Simulation summary

crystal & system & method & remark & ¹⁷O C_Q [MHz] \\
\hline
a-InGaZnO4 & O atom (bonded to 3 In; to 3 In and 1 Zn without the defect; 2.25 Å from the defect) at an O vacancy (charge +2; the missing O was bonded to 2 In, 1 Ga and 1 Zn; nearest metals Ga at 2.1 Å, In at 2.4 Å, Zn at 2.6 Å, In at 2.8 Å and Zn at 3.2 Å) & LAK on r2SCAN geometries & such values missed their lab check; a learned potential made the glass; includes a lasting rearrangement of the glass & 3.72 \\